Calculated properties

| Formula | Symmetry | System | Theory | Remark | Result |
|---|---|---|---|---|---|
| NiVSi | F4̄3m, cubic | +1.12% shear strain between [001] and [110] | SevenNet-l3i5 (machine-learned potential) | - | strain energy 0.318 meV/atom; τ 0.666 GPa |
| Ag₄Na₄SeSTe₂ | I4mm, tetragonal | +3.6% biaxial strain in the (001) plane, other dimensions held | DFT-r2SCAN | - | strain energy 13.31 meV/atom; average in-plane normal stress (+ tensile, − compressive) 2.386 GPa |
| GaInO₃ | R3c, rhombohedral | -3% biaxial strain in the (11-20) plane | PW91 | - | strain energy 17.64 meV/atom; average in-plane normal stress (+ tensile, − compressive) -8.457 GPa |
| SnPb₄Te₅ | C2/m, monoclinic | +1% biaxial strain in the (100) plane | MACE-MPA-0 (machine-learned potential) | - | strain energy 1.291 meV/atom; average in-plane normal stress (+ tensile, − compressive) 0.589 GPa |
| V₂Ta₃Hf₂C₇ | R3m, rhombohedral | +1.2% biaxial strain in the (0001) plane | MACE-MPA-0 (machine-learned potential) | - | strain energy 5.875 meV/atom; average in-plane normal stress (+ tensile, − compressive) 7.066 GPa |
| W₄S₃Se₅ | P3m1, trigonal | +1.5% biaxial strain in the (0001) plane | GFN1-xTB (tight binding) | - | strain energy 5.314 meV/atom; average in-plane normal stress (+ tensile, − compressive) 3.056 GPa |
| stannous fluoride | P4₁2₁2, tetragonal | -1.6% uniaxial strain along [100] | DFT (LDA) | doubtful: it includes the strain energy of another functional's geometry | strain energy -1.169 meV/atom |
| Ge2SiN4 | I-42d | -0.75% biaxial strain in the (100) plane | DFT (LDA) | - | strain energy 1.114 meV/atom; average in-plane normal stress (+ tensile, − compressive) -2.285 GPa |
| selenium | P3₁21, trigonal | -0.8% biaxial strain in the (0001) plane | PBE+D3 | - | strain energy 0.710 meV/atom; average in-plane normal stress (+ tensile, − compressive) -0.228 GPa |
| Al₂PAs | Cm, monoclinic | +1.6% biaxial strain in the (001) plane | GFN1-xTB (tight binding) | - | strain energy 4.661 meV/atom; average in-plane normal stress (+ tensile, − compressive) 2.107 GPa |
| SnSi₄C₅ | Imm2, orthorhombic | -1% biaxial strain in the (001) plane | GFN1-xTB (tight binding) | - | strain energy 2.437 meV/atom; average in-plane normal stress (+ tensile, − compressive) -3.400 GPa |
| Ca₂SrF₆ | P3̄m1, trigonal | -3.6% biaxial strain in the (0001) plane, other dimensions held | DFT-PBEsol | - | strain energy 23.09 meV/atom; average in-plane normal stress (+ tensile, − compressive) -7.933 GPa |
| SnMg₄GeSi₂O₁₂ | P1, triclinic | -1% biaxial strain in the (100) plane | DFT-PBEsol | - | strain energy 1.142 meV/atom; average in-plane normal stress (+ tensile, − compressive) -1.102 GPa |
| Mg₃SSe₂ | P3m1, trigonal | -0.5% uniaxial strain along [11-20] | SevenNet-l3i5 (machine-learned potential) | - | strain energy 0.098 meV/atom; σ_uniaxial (tensile > 0) -0.246 GPa |
| InGaAsSb | Pmm2 | -1.2% biaxial strain in the (100) plane | PET-MAD-S 1.6 (machine-learned potential) | - | strain energy 2.874 meV/atom; average in-plane normal stress (+ tensile, − compressive) -1.331 GPa |
| L11 PtCo | - | -3% uniaxial strain along [0001] | MEAM (force field) | - | strain energy 9.122 meV/atom; σ_uniaxial (tensile > 0) -7.041 GPa |